Compound & Symmetry & Case & Theory & Remark & Result \\
\hline
the reaction CH3I* → CH3* + I* on N-terminated ε-TaN(10-11) & - & - & harmonic transition-state theory on optB88-vdW//rev-vdW-DF2 & the same calculation in rev-vdW-DF2 missed its lab check on barriers & log10 k_fwd (s⁻¹) at 200 °C 8.2; log10 k_fwd (s⁻¹) at 300 °C 9.0; log10 k_fwd (s⁻¹) at 400 °C 9.5; base-10 logarithm of the per-site reverse rate constant in s⁻¹ at 300 °C and unit coverages -10.5; reactive sticking coefficient at 300 °C (log10) 0.0 \\
vacancy-compensated La-doped Pca2₁ Hf0.5Zr0.5O2, La on 12.5% of cation sites and vacancies on 3.12% of O sites & - & (001) film, εxx = εyy = +2%, single SQS cell (Hf14Zr14La4O62) & LDA & not checked against measurements; the polar phase is strongly distorted & mean static k value at fixed strain 28.4; out-of-plane static relative permittivity of the film, strain-clamped 32.3; average high-frequency dielectric constant ε∞ 5.21; clamped static relative permittivity along a (long axis) 23.6; b-axis static k value at fixed strain 29.2; εc at fixed strain (static, polar axis) 32.3 \\
ZnInGaO4 & R3m & P on Ga's site, ordered model, charge +2 & HSE06 & its small supercell probably lowers the symmetry & phosphorus–oxygen distance for the 3 closest oxygen neighbors 1.60 angstrom; P–O bond-stretching force constant (3 nearest O neighbours) 18.0 eV/Å²; distance between P and its 4th closest O neighbour 1.74 angstrom; spring constant along the line from phosphorus to the 4th closest oxygen atom 1.8 eV/Å²; distance between P and its 5th closest O neighbour 1.80 angstrom; spring constant along the line from phosphorus to the 5th closest oxygen atom -0.5 eV/Å² \\
beta-silicon nitride & - & Ag at the Si position (Ag(Si)), net magnetization 1 μB (q = -2), 0 μB (q = -3) & HISS & such values missed their lab check & vertical PL energy, conduction band electron captured by the defect at q = -2 2.29 eV; vertical absorption energy for exciting an electron from the defect at charge -3 to the conduction band 3.69 eV; vertical photoluminescence energy for hole capture at charge -3 2.94 eV; vertical photoionization energy for hole emission from charge state -2 4.33 eV \\
clean W(110) surface & - & 1-octanethiol adsorbed, simulation cell cross-section 1.48 nm² & optB88-vdW//r2SCAN+rVV10 & not checked against measurements & ΔE_ads for the molecularly adsorbed state (negative = stable) -2.30 eV \\
exit-channel complex of the gas-phase VCl4 + Al(CH3)3 → V(CH3)Cl3 + Al(CH3)2Cl ligand exchange & - & spin doublet & PBE0-D3(BJ)//ωB97X-D3(BJ) & not checked against measurements & ΔH_298 with respect to the isolated reactants -113.9 kJ/mol \\
a-Ga-Zn-O (cation ratio Ga:Zn = 1:5) & - & O atom (bonded to 1 Ga and 3 Zn; 3.78 Å from the defect) at interstitial H (charge +1; as a hydroxyl; nearest metals Zn at 2.3 Å, Zn at 2.4 Å, Zn at 2.5 Å, Zn at 2.7 Å and Zn at 3.0 Å) & LAK on r2SCAN geometries & such values missed their lab check; a learned potential made the glass & NQCC C_Q for ¹⁷O -1.15 MHz \\
cobalt monosilicide (CoSi) & P2_13 & freestanding 0.51-nm-thick (111)-oriented thin film, Co-terminated upper face with the next Si layer 0.71 Å below the cut, dissimilar lower face, 8 atomic layers & PBEsol on rescaled r2SCAN geometries & this method missed its lab check on elements' work functions & average work function of the top and bottom surfaces 4.89 eV \\
adsorbate-free AlN(10-10) & - & etch step CH3F(g) → CH3 (on 1 N) + F (on 1 Al) (CH3F breaking its C-F bond), supercell cross-section 0.93 nm² & r2SCAN+rVV10 & - & calculated energy gap Eg of the thin slab with its surface states prior to the reaction 3.12 eV; calculated thin-slab energy gap at the reaction saddle point, taking surface states into account 1.60 eV; calculated band gap of the thin slab with adsorbed products, including surface states 3.01 eV \\
polar Pca2₁ phase of HfO2 doped with N on 6.25% of anion sites and compensated by vacancies on 3.12% of O sites & - & σ = 0, Hf32O58N4 cell, uniform +P → tetragonal → −P switching & PBEsol & not checked against measurements; the tetragonal structure is distorted & energy barrier to polarisation reversal, ΔEb 32.1 meV per formula unit; ΔE(reversed − initial), same dopant site occupancy 8.1 meV per formula unit; spontaneous polarization Ps (half the switched charge along c) 42.4 μC cm⁻² \\
amorphous SiO2 with a surface OH density of 4.1 nm⁻² & - & etch step (*O)3Si(OH) + H3PO4(g) → (*O)2Si(OH)(OPO(OH)2) + *OH (H3PO4 breaking the Si-O back bond), initial d(Si-O) = 1.59, 1.62, 1.64, 1.65 Å at the reacting Si, 1.65 Å bond broken, cell area 1.45 nm² & rev-vdW-DF2//r2SCAN+rVV10 & r2SCAN+rVV10 missed its lab check on barriers; a higher saddle may lie on the way; one patch of a glass that a learned potential made; one site of one small amorphous model; the surface is metastable, as it has a lower form & energy barrier from the adsorbed reactants to the transition state 1.07 eV; transition state energy ETS referenced to the free reactants -0.32 eV; reverse activation barrier 0.97 eV \\
monoclinic hafnium oxide & P2_1/c & F–vacancy defect pair (F(O)–V(O)), at O sites with 3 Hf neighbors (average 2.08 Å) and 3 Hf neighbors (average 2.08 Å), spin moment 1 μB in the +2 charge state and 0 μB in the +1 charge state, with the +1 charge state in a metastable structure & r2SCAN & the pair isn't bound at some charges; such energies were too low in their lab check & vertical PL energy, conduction band electron captured by the defect at q = +2 0.45 eV; vertical absorption energy for exciting an electron from the defect at charge +1 to the conduction band 2.42 eV \\
wurtzite zinc oxide & P6_3mc & Ag–H defect pair (Ag(Zn)–H(i)), charge 0, Cs symmetry, local vibrational mode: the 4th highest of 4, mostly of atoms other than the defect's H, in a phonon gap & r2SCAN & - & modal KE fraction (O neighbour, 0.98 Å from defect H) 0.74; fractional contribution of the defect's hydrogen atom to the kinetic energy of the mode 0.05; modal KE fraction (Ag neighbour, 1.96 Å from defect H) 0.02 \\
vacancy-compensated Y-doped Pca2₁ ZrO2, Y on 6.25% of cation sites and vacancies on 1.56% of O sites & - & (111) thin film, in-plane biaxial strain +2%, one Zr30Y2O63 quasirandom supercell, homogeneous ferroelectric switching along the Pbcm path in which O²⁻ penetrates the cation planes & HSE06 on r2SCAN+rVV10 geometries & not checked against measurements & energy barrier to polarisation reversal, ΔEb 176.9 meV per formula unit \\
copper (Cu) & Fm-3m & (111) cleavage with V replacing Cu atoms at the fracture plane, 1 V per 4 primitive in-plane unit cells (planar density 4.52 × 10¹⁴ cm⁻²), electrically neutral cell, fracture plane between layers initially 2.06 Å apart & RPBE on rescaled r2SCAN geometries & the same calculation in r2SCAN missed its lab check & relaxed ΔW_sep per V atom (bulk-to-surface E_seg, negative if embrittling) 0.25 eV; relative change in relaxed work of separation with respect to the pure crystal 7.7 % \\
an isolated pair of neutral Cd and W atoms & - & lowest electronic state found, spin-unrestricted & scalar-relativistic r2SCAN & - & S² expectation value at an internuclear distance of 1.5 Å 6.19; S² expectation value at an internuclear distance of 1.6 Å 6.15; S² expectation value at an internuclear distance of 1.8 Å 12.02; S² expectation value at an internuclear distance of 2 Å 12.02; S² expectation value at an internuclear distance of 2.2 Å 12.02; S² expectation value at an internuclear distance of 2.4 Å 12.02 \\
gas-phase reaction Co(tBu-dad)2 → Co(tBu-dad) + tBu-dad & - & tBu-dad: 1,4-di-tert-butyl-1,4-diazabutadiene & a collision-limit estimate on ωB97M-V//PBE0-D3(BJ) & not checked against measurements; spin-contaminated; a ground state's spin is unsure & upper limit of log10 k∞ (k∞ in s⁻¹) at 200 °C -14.8; upper limit of log10 k∞ (k∞ in s⁻¹) at 300 °C -8.5; upper limit of log10 k∞ (k∞ in s⁻¹) at 400 °C -4.1 \\
gas-phase dissociation AlMe2(SiH3) → AlMe2 + SiH3 & - & - & PBE0-D3(BJ)//ωB97X-D3(BJ) & not checked against measurements & bond dissociation energy D_0 2.92 eV \\
a-In-Ga-O (cation ratio In:Ga = 3:1) & - & In atom (bonded to 6 O; 3.71 Å from the defect) at an O vacancy holding one H (charge +1; as H on metal; the missing O was bonded to 3 In and 1 Ga; nearest metals In at 2.0 Å, In at 2.2 Å, In at 2.3 Å, Ga at 2.9 Å and In at 3.7 Å) & r2SCAN & not checked against measurements; a learned potential made the glass; without the cell's charged background, about 0.2 eV higher per unit of positive charge; with the core hole its sign may differ & initial-state contribution to the In 1s binding energy shift from the average over In atoms in the defect-free film -0.01 eV; defect-induced initial-state shift in the In 1s binding energy of the same atom -0.09 eV \\
amorphous In-Ga-Zn oxide (In:Ga:Zn = 10:1:1) & - & O atom (of a hydroxyl; neighbours In at 2.16 Å (which has 6 O), In at 2.16 Å (6 O), Zn at 2.39 Å (5 O); H at 0.985 Å; 0.98 Å from the defect) at interstitial H (charge +1; as a hydroxyl; nearest metals Zn at 2.2 Å, In at 2.5 Å, In at 2.6 Å, In at 2.7 Å and In at 2.9 Å), 1 eV broadening, energy scale calibrated to ZnO's measured peak & r2SCAN with half a core hole & not checked against measurements; a learned potential made the glass & absolute height of the 1st of 2 peaks in the oxygen K-edge absorption spectrum 1.07 Mb; O K-edge XAS intensity at the top of peak 2 of 2 (as a cross section) 1.12 Mb \\
substitutional Pt on one Al site 1.1 Å below the Al-terminated Al3Ti(110) surface & - & - & RPBE on rescaled rev-vdW-DF2 geometries & the same calculation in rev-vdW-DF2 missed its lab check on pure metals & Pt_Al defect formation energy with chemical potentials from solid Pt and solid Al -0.80 eV; E_seg (vs. equivalent site 4.0 Å deep, negative when this site is preferred) -0.67 eV \\
isolated Be⁰–As⁰ atom pair & - & lowest-energy electronic solution found, head-on encounter, energy as ECM & scalar-relativistic LDA & not checked against measurements & distance of closest approach at 1 eV 1.520 angstrom; distance of closest approach at 3 eV 1.430 angstrom; distance of closest approach at 10 eV 1.226 angstrom; distance of closest approach at 30 eV 0.975 angstrom; distance of closest approach at 100 eV 0.703 angstrom; distance of closest approach at 300 eV 0.504 angstrom \\
Zn-doped Σ13 (31-40)[0001] symmetric tilt grain boundary in hcp Ru & - & on a Ru site at a distance of 0.9 Å from the grain boundary plane, 1 solute atom per 0.83 nm² of boundary & r2SCAN & this method missed its lab check & dopant or impurity segregation energy, bulk Ru substitutional site as zero (negative if trapped) -0.69 eV \\
breaking of the silicon–silicon bond in SiH3-SiH3 (a molecular model of silicon) by the HF2⁻ ion in water & - & associative pathway, 3 additional explicit waters, etchant concentration 1 mol/L & ωB97M-V/C-PCM//B3LYP-D4 & this method missed its lab check; the change with temperature is unreliable & log10(k_Eyring/s⁻¹) per bond at 80 °C with 1 mol/L etchant -2.2 \\